Calculated properties

| Compound | System | Method | Remark | Log10 of the uptake rate on W(110) over that on ZrO2 (150 °C) |
|---|---|---|---|---|
| bare W(110) versus hydroxylated monoclinic ZrO2(-111), with 4.5 bridging OH per nm² | initial uptake of tetrakis(dimethylamido)hafnium after the inhibitor trimethoxy(propyl)silane (100 Pa; a layer with a one-molecule gap in each cell wherever it stays), precursor at 10 Pa | transition-state theory on optB88-vdW//r²SCAN+rVV10 (no better than guessing on published processes) | r2SCAN+rVV10 missed its lab check on sticking probabilities; first steps on ideal surfaces, not a film's selectivity; this approach missed its lab check on selectivity; uptake on ZrO2 may be too low | 0.0 |